Calculated properties

According to scalar-relativistic MP2, the isolated neutral Mo–Ba diatomic system (zero of energy at infinitely separated atoms, lowest electronic state obtained) (remark: not checked against measurements) has an E<sub>int</sub> at R = 0.35 Å of 8804.8 eV, an E<sub>int</sub> at R = 0.4 Å of 6070.7 eV, an E<sub>int</sub> at R = 0.45 Å of 4377.2 eV, an E<sub>int</sub> at R = 0.5 Å of 3249.6 eV, an E<sub>int</sub> at R = 0.6 Å of 1854.9 eV and an E<sub>int</sub> at R = 0.7 Å of 1074.2 eV.
According to scalar-relativistic r2SCAN, the isolated neutral Ge–Tc diatomic system (zero of energy at infinitely separated atoms, lowest electronic state obtained) (remark: not checked against measurements; r2SCAN's free Tc atom has a configuration that isn't the lowest in CCSD(T)) has an E<sub>int</sub> at R = 1 Å of 150.2 eV, an E<sub>int</sub> at R = 1.1 Å of 95.76 eV, an E<sub>int</sub> at R = 1.2 Å of 61.09 eV, an E<sub>int</sub> at R = 1.3 Å of 38.65 eV, an E<sub>int</sub> at R = 1.4 Å of 23.55 eV and an E<sub>int</sub> at R = 1.5 Å of 13.75 eV.
At the scalar-relativistic PBE0 level, the isolated neutral Ne–Cl diatomic system (zero of energy at infinitely separated atoms, lowest electronic state obtained) (remark: not checked against measurements) shows an E<sub>int</sub> at R = 1.5 Å of 6.182 eV, an E<sub>int</sub> at R = 1.6 Å of 4.269 eV, an E<sub>int</sub> at R = 1.8 Å of 1.973 eV, an E<sub>int</sub> at R = 2 Å of 0.887 eV, an E<sub>int</sub> at R = 2.2 Å of 0.389 eV and an E<sub>int</sub> at R = 2.4 Å of 0.163 eV.
At the scalar-relativistic ωB97M-V level, the isolated neutral Li–In diatomic system (zero of energy at infinitely separated atoms, lowest electronic state obtained) (remark: not checked against measurements) shows an E<sub>int</sub> at R = 0.8 Å of 79.37 eV, an E<sub>int</sub> at R = 0.9 Å of 50.59 eV, an E<sub>int</sub> at R = 1 Å of 32.94 eV, an E<sub>int</sub> at R = 1.1 Å of 22.00 eV, an E<sub>int</sub> at R = 1.2 Å of 15.03 eV and an E<sub>int</sub> at R = 1.3 Å of 10.44 eV.
According to scalar-relativistic ωB97M-V, the isolated neutral He–Al diatomic system (zero of energy at infinitely separated atoms, lowest electronic state obtained) (remark: not checked against measurements) has an E<sub>int</sub> at R = 0.25 Å of 430.2 eV, an E<sub>int</sub> at R = 0.3 Å of 302.1 eV, an E<sub>int</sub> at R = 0.35 Å of 224.9 eV, an E<sub>int</sub> at R = 0.4 Å of 174.0 eV, an E<sub>int</sub> at R = 0.45 Å of 136.7 eV and an E<sub>int</sub> at R = 0.5 Å of 107.6 eV.
At the scalar-relativistic MP2 level, the isolated neutral Y–Hf diatomic system (zero of energy at infinitely separated atoms, lowest electronic state obtained) (remark: not checked against measurements) shows an E<sub>int</sub> at R = 0.9 Å of 350.5 eV and an E<sub>int</sub> at R = 1 Å of 217.8 eV.
According to scalar-relativistic r2SCAN, the isolated neutral F–Ga diatomic system (zero of energy at infinitely separated atoms, lowest electronic state obtained) (remark: not checked against measurements) has an E<sub>int</sub> at R = 0.15 Å of 9412.9 eV, an E<sub>int</sub> at R = 0.2 Å of 5362.5 eV, an E<sub>int</sub> at R = 0.25 Å of 3397.4 eV, an E<sub>int</sub> at R = 0.3 Å of 2279.3 eV, an E<sub>int</sub> at R = 0.35 Å of 1534.3 eV and an E<sub>int</sub> at R = 0.4 Å of 1057.6 eV.
At the scalar-relativistic Hartree-Fock level, an isolated pair of neutral Ba and Os atoms (lowest electronic state found, relative to the separate atoms) (remark: not checked against measurements; lacks spin-orbit coupling, which matters here) shows an E<sub>int</sub> at R = 1.2 Å of 136.3 eV, an E<sub>int</sub> at R = 1.3 Å of 87.06 eV, an E<sub>int</sub> at R = 1.4 Å of 55.81 eV, an E<sub>int</sub> at R = 1.5 Å of 35.81 eV, an E<sub>int</sub> at R = 1.6 Å of 23.00 eV and an E<sub>int</sub> at R = 1.8 Å of 9.491 eV.
According to scalar-relativistic MP2, the isolated neutral O–K diatomic system (zero of energy at infinitely separated atoms, lowest electronic state obtained) (remark: not checked against measurements) has an E<sub>int</sub> at R = 0.8 Å of 74.90 eV, an E<sub>int</sub> at R = 0.9 Å of 43.14 eV, an E<sub>int</sub> at R = 1 Å of 25.17 eV, an E<sub>int</sub> at R = 1.1 Å of 15.20 eV, an E<sub>int</sub> at R = 1.2 Å of 9.369 eV and an E<sub>int</sub> at R = 1.3 Å of 5.709 eV.
At the scalar-relativistic CCSD(T) level, the isolated neutral Mg–Cd diatomic system (zero of energy at infinitely separated atoms, lowest electronic state obtained) (remark: not checked against measurements) shows an E<sub>int</sub> at R = 1.1 Å of 66.79 eV, an E<sub>int</sub> at R = 1.2 Å of 43.88 eV, an E<sub>int</sub> at R = 1.3 Å of 29.66 eV, an E<sub>int</sub> at R = 1.4 Å of 20.64 eV, an E<sub>int</sub> at R = 1.5 Å of 14.70 eV and an E<sub>int</sub> at R = 1.6 Å of 10.63 eV.
At the scalar-relativistic Hartree-Fock level, the isolated neutral Na–Zn diatomic system (zero of energy at infinitely separated atoms, lowest electronic state obtained) (remark: not checked against measurements) shows an E<sub>int</sub> at R = 2.8 Å of 0.298 eV.
According to scalar-relativistic LDA, the isolated neutral Mn–I diatomic system (zero of energy at infinitely separated atoms, lowest electronic state obtained) (remark: not checked against measurements) has an E<sub>int</sub> at R = 1.3 Å of 44.63 eV, an E<sub>int</sub> at R = 1.4 Å of 28.33 eV, an E<sub>int</sub> at R = 1.5 Å of 17.34 eV, an E<sub>int</sub> at R = 1.6 Å of 10.04 eV, an E<sub>int</sub> at R = 1.8 Å of 1.962 eV and an E<sub>int</sub> at R = 2 Å of -1.471 eV.
According to scalar-relativistic ωB97M-V, the isolated neutral Sr–La diatomic system (zero of energy at infinitely separated atoms, lowest electronic state obtained) (remark: not checked against measurements) has an E<sub>int</sub> at R = 1.4 Å of 62.50 eV, an E<sub>int</sub> at R = 1.5 Å of 43.93 eV, an E<sub>int</sub> at R = 1.6 Å of 31.05 eV, an E<sub>int</sub> at R = 1.8 Å of 15.41 eV, an E<sub>int</sub> at R = 2 Å of 7.567 eV and an E<sub>int</sub> at R = 2.2 Å of 3.628 eV.
At the scalar-relativistic PBE0 level, the isolated neutral O–Ga diatomic system (zero of energy at infinitely separated atoms, lowest electronic state obtained) (remark: not checked against measurements) shows an E<sub>int</sub> at R = 0.9 Å of 55.74 eV, an E<sub>int</sub> at R = 1 Å of 31.18 eV, an E<sub>int</sub> at R = 1.1 Å of 15.87 eV, an E<sub>int</sub> at R = 1.2 Å of 6.594 eV, an E<sub>int</sub> at R = 1.3 Å of 1.182 eV and an E<sub>int</sub> at R = 1.4 Å of -1.817 eV.
According to scalar-relativistic r2SCAN, the isolated neutral Be–Lu diatomic system (zero of energy at infinitely separated atoms, lowest electronic state obtained) (remark: not checked against measurements) has an E<sub>int</sub> at R = 1.6 Å of 4.143 eV, an E<sub>int</sub> at R = 1.8 Å of 1.838 eV, an E<sub>int</sub> at R = 2 Å of 0.358 eV, an E<sub>int</sub> at R = 2.2 Å of -0.344 eV and an E<sub>int</sub> at R = 2.4 Å of -0.630 eV.
At the scalar-relativistic Hartree-Fock level, an isolated pair of neutral As and Pb atoms (lowest electronic state found, relative to the separate atoms) (remark: not checked against measurements) shows an E<sub>int</sub> at R = 0.8 Å of 610.1 eV, an E<sub>int</sub> at R = 0.9 Å of 376.1 eV and an E<sub>int</sub> at R = 1 Å of 234.1 eV.
According to scalar-relativistic ωB97M-V, the isolated neutral B–I diatomic system (zero of energy at infinitely separated atoms, lowest electronic state obtained) (remark: not checked against measurements) has an E<sub>int</sub> at R = 1.8 Å of -2.548 eV and an E<sub>int</sub> at R = 2 Å of -3.535 eV.
According to scalar-relativistic LDA, the isolated neutral Cu–Rh diatomic system (zero of energy at infinitely separated atoms, lowest electronic state obtained) (remark: not checked against measurements) has an E<sub>int</sub> at R = 2.2 Å of -3.066 eV.
At the scalar-relativistic MP2 level, the isolated neutral Kr–Re diatomic system (zero of energy at infinitely separated atoms, lowest electronic state obtained) (remark: not checked against measurements; lacks spin-orbit coupling, which matters here) shows an E<sub>int</sub> at R = 1.8 Å of 9.075 eV, an E<sub>int</sub> at R = 2 Å of 4.567 eV, an E<sub>int</sub> at R = 2.2 Å of 2.426 eV, an E<sub>int</sub> at R = 2.4 Å of 1.397 eV, an E<sub>int</sub> at R = 2.6 Å of 0.829 eV and an E<sub>int</sub> at R = 2.8 Å of 0.482 eV.
According to scalar-relativistic Hartree-Fock, the isolated neutral V–In diatomic system (zero of energy at infinitely separated atoms, lowest electronic state obtained) (remark: not checked against measurements) has an E<sub>int</sub> at R = 0.6 Å of 1042.1 eV, an E<sub>int</sub> at R = 0.7 Å of 593.9 eV, an E<sub>int</sub> at R = 0.8 Å of 361.1 eV, an E<sub>int</sub> at R = 0.9 Å of 231.9 eV, an E<sub>int</sub> at R = 1 Å of 154.4 eV and an E<sub>int</sub> at R = 1.1 Å of 105.2 eV.
According to scalar-relativistic MP2, an isolated pair of neutral Nb and Tl atoms (lowest electronic state found, relative to the separate atoms) (remark: not checked against measurements; lacks spin-orbit coupling, which matters here) has an E<sub>int</sub> at R = 1.1 Å of 181.7 eV, an E<sub>int</sub> at R = 1.2 Å of 120.1 eV, an E<sub>int</sub> at R = 1.3 Å of 80.55 eV, an E<sub>int</sub> at R = 1.4 Å of 54.21 eV, an E<sub>int</sub> at R = 1.5 Å of 36.52 eV and an E<sub>int</sub> at R = 1.6 Å of 24.52 eV.
According to scalar-relativistic CCSD(T), the isolated neutral Ar–Os diatomic system (zero of energy at infinitely separated atoms, lowest electronic state obtained) (remark: not checked against measurements; lacks spin-orbit coupling, which matters here) has an E<sub>int</sub> at R = 2.8 Å of 0.301 eV, an E<sub>int</sub> at R = 3 Å of 0.170 eV and an E<sub>int</sub> at R = 3.25 Å of 0.070 eV.
According to scalar-relativistic ωB97M-V, the isolated neutral Li–Si diatomic system (zero of energy at infinitely separated atoms, lowest electronic state obtained) (remark: not checked against measurements) has an E<sub>int</sub> at R = 0.05 Å of 8692.0 eV, an E<sub>int</sub> at R = 0.07 Å of 5574.0 eV, an E<sub>int</sub> at R = 0.1 Å of 3340.0 eV, an E<sub>int</sub> at R = 0.125 Å of 2353.8 eV, an E<sub>int</sub> at R = 0.15 Å of 1736.1 eV and an E<sub>int</sub> at R = 0.2 Å of 1044.7 eV.
According to scalar-relativistic PBE0, the isolated neutral N–Ge diatomic system (zero of energy at infinitely separated atoms, lowest electronic state obtained) (remark: not checked against measurements) has an E<sub>int</sub> at R = 0.125 Å of 10631.9 eV, an E<sub>int</sub> at R = 0.15 Å of 7653.5 eV, an E<sub>int</sub> at R = 0.2 Å of 4348.1 eV, an E<sub>int</sub> at R = 0.25 Å of 2732.1 eV, an E<sub>int</sub> at R = 0.3 Å of 1852.3 eV and an E<sub>int</sub> at R = 0.35 Å of 1283.1 eV.